DFT-HSE06 gives Zr_{B} in monoclinic Al7BN8 (Cm) (atomically ordered alloy) (remark: this method missed its lab check on levels) a 300 K emission peak width (FWHM) for capture of a VBM hole by the 0 charge state of 0.62 eV.

rev-vdW-DF2 gives an ordered monolayer of the phosphonic acid C12H24F3O3P (R-PO(OH)2 → RPO3H* + H*, R = 12,12,12-trifluorododecyl, H* on a surface anion) on bare (0001)-oriented α-Al2O3 substrate (remark: this kind of calculation missed its lab check; at one density or more, includes a rearrangement of the surface; at one density or more, protons moved, so the layer isn't quite the equation's product) a most favourable monolayer density in terms of energy per molecule (of 2.56, 3.41 and 3.83) of 2.56 molecules/nm².

optB86b-vdW on r²SCAN geometries predicts that Co diffusion by exchange with a vacancy in cubic NbC (Fm-3m) (C-site species + V_C pair, chemical-potential range cut off by elemental precipitation or spontaneous vacancies, stability against other compounds not imposed) (remark: the same calculation in r2SCAN missed its lab check; diffusion in real samples may be far faster) has an activation energy for diffusion including vacancy formation in the niobium-rich limit of 2.37 eV and an activation energy for diffusion including vacancy formation in the carbon-rich limit of 2.49 eV.

r²SCAN+rVV10 gives Ca-substituted Pbca HfO2 (antipolar orthorhombic), Ca/(all cations) = 9.38%, compensating O vacancy site fraction = 4.69% (fully relaxed, single Hf29Ca3O61 SQS) an average Bader charge of Ca of 1.59 e, an average Bader charge of Hf of 2.72 e and an average Bader charge of O of -1.37 e.

transition-state theory on ωB97M-V//r²SCAN+rVV10 predicts that the reaction O-H* + Al(iBu)3 → O-Al(iBu)2* + isobutane (Al(iBu)3 = triisobutylaluminium) on amorphous SiO2 with 4.1 OH per nm² (1.45 nm² cell, gas at 10 Pa) (remark: r2SCAN+rVV10 missed its lab check on sticking probabilities; one patch of a glass that a learned potential made; the adsorbed and transition states count from slightly different forms of the surface; the reference surface relaxed to a lower form; the slab has a lower form) has an activation energy for reaction out of the adsorbed state from the Arrhenius equation at 250 °C of 0.46 eV and a log10 of the first-order rate constant for reaction of the adsorbed species, in s⁻¹, at 250 °C of 7.2.

DFT-r2SCAN predicts that an O atom (bonded to 2 In, 1 Ga and 1 Zn; 3.59 Å from the defect) at interstitial H (charge -1; as H on metal; nearest metals Zn at 1.7 Å, In at 1.9 Å, Ga at 2.9 Å, Zn at 3.4 Å and Zn at 3.5 Å) in amorphous phase of In-Ga-Zn-O with 1:1:2 cation stoichiometry (remark: such values missed their lab check; a learned potential made the glass; usually not the lowest form at this charge) has an oxygen-17 quadrupolar coupling C_Q of -4.25 MHz and a ηQ of 0.22.

rev-vdW-DF2 with HSE06 band edges gives Te_{P} in zincblende InP (chemical potentials referenced to the elemental phases) (remark: not checked against measurements) an energy of defect formation with the Fermi level at the gap centre of 0.13 eV and a thermodynamically stable charge state at EF = E_VBM + Eg/2 of 1 e.

HISS predicts that W_In-H complex near the a-HfO2/a-In3GaZn2O8 interface (3.0 angstroms inside the In3GaZn2O8 (amorphous) from interface 1) (remark: one site in one model; a metastable level in HSE06; the glass itself may hold the carrier; the same calculation in HSE06 missed its lab check) has a +2/+1 CTL referenced to the VBM of amorphous In3GaZn2O8 of 2.64 eV.